Calculated properties

RPBE run on Ti₂HfCN₂ [No. 139], (110) facet, 6.6 Å thick layer finished: work function Φ = 2.7 eV
PBE+D3(BJ) run on In₂GaSe₄ [No. 156], nanosheet, 2-layer-thick film (remark: doubtful) finished: work function Φ = 4.1 eV
rVV10 run on AuGa [No. 62], (001) facet, 9.5 Å thick layer finished: work function Φ = 4.4 eV
rev-vdW-DF2 run on NbAs [I41md], (100) surface, 3.5 Å film finished: work function Φ = 5.0 eV